Calculated properties

At the PET-OMat-S (machine-learned potential) level, V_Ge× (site 2 of 3) in Si₂CGe (space group Cm, monoclinic) (24-atom supercell, elemental reference states) shows a defect formation enthalpy ΔHf of 0.5 eV.
At the DFT-r2SCAN level, As_P× in Ga₃As₂P (space group I4̄m2, tetragonal) (30-atom supercell, elemental reference states) shows a defect formation enthalpy ΔHf of 0.1 eV.
According to PET-OMat-S (machine-learned potential), C_Sn× in Sn₂Si₄C₃Ge₃ (space group Pmm2, orthorhombic) (24-atom supercell, elemental reference states) has a defect formation enthalpy ΔHf of 3.5 eV.
At the optB88-vdW level, V_Cl× (2-fold site) in ZrCl₄ (space group P2/c, monoclinic) (supercell of 30 atoms, under zirconium-rich conditions) shows a defect formation enthalpy ΔHf of 1.4 eV.
According to DFT-PBEsol, V_Ti× in WTiSi₂ (space group Imm2, orthorhombic) (32-atom supercell, elemental reference states) (remark: doubtful: it includes the strain energy of another functional's geometry) has a defect formation enthalpy ΔHf of 2.8 eV.
According to SevenNet-l3i5 (machine-learned potential), a neutral Ga interstitial in Ga2Al3AsSb4 (space group Cm) (30-atom cell, from the pure elements) has a defect formation enthalpy ΔHf of 1.3 eV.
At the DFT-PBEsol level, Fe_Co× in CoFe (space group Cmmm, orthorhombic) (supercell of 32 atoms, under cobalt-rich conditions) shows a defect formation enthalpy ΔHf of -0.2 eV.
According to DFT-PBE, a neutral Si vacancy in tetragonal WSi2 (space group I4/mmm) (27-atom cell, W-rich) (remark: doubtful: it includes the strain energy of another functional's geometry) has a defect formation enthalpy ΔHf of 2.0 eV.
At the DFT-PBEsol level, V_Si× (site 1 of 2) in Ge₇Si₃ (space group Cm, monoclinic) (supercell of 30 atoms, under germanium-rich conditions) (remark: doubtful) shows a defect formation enthalpy ΔHf of 2.4 eV.
At the DFT-r2SCAN level, a neutral B interstitial in ZrTi3Si4 (space group Pm) (32-atom cell, from the pure elements) (remark: doubtful: it includes the strain energy of another functional's geometry) shows a defect formation enthalpy ΔHf of 1.0 eV.
According to DFT-r2SCAN, V_Ni× (next to 6 Fe and 6 Ni) in NiFe (space group Fmmm, orthorhombic) (supercell of 32 atoms, under nickel-rich conditions) (remark: doubtful: it includes the strain energy of another functional's geometry) has a defect formation enthalpy ΔHf of 1.7 eV.
According to DFT-PBEsol, a neutral Si vacancy (site 2 of 2) in NbTi3Si4 (space group Pmmm) (32-atom cell, from the pure elements) (remark: doubtful: it includes the strain energy of another functional's geometry) has a defect formation enthalpy ΔHf of 2.1 eV.
According to rev-vdW-DF2, V_Te× (site 3 of 6) in Mo₄SSeTe₆ (space group Pm, monoclinic) (24-atom supercell, elemental reference states) has a defect formation enthalpy ΔHf of 2.6 eV.
At the SevenNet-l3i5 (machine-learned potential) level, V_Ta× in TiTaC₂ (space group Pmm2, orthorhombic) (32-atom supercell, elemental reference states) shows a defect formation enthalpy ΔHf of 4.4 eV.
According to r2SCAN+D3(BJ), a neutral S vacancy (site 4 of 4) in Mo3WS8 (space group Imm2) (24-atom cell, from the pure elements) has a defect formation enthalpy ΔHf of 3.5 eV.
At the DFT-r2SCAN level, V_Ge× (site 1 of 2) in SnGe₂N₄ (space group P2₁/m, monoclinic) (28-atom supercell, elemental reference states) shows a defect formation enthalpy ΔHf of 9.0 eV.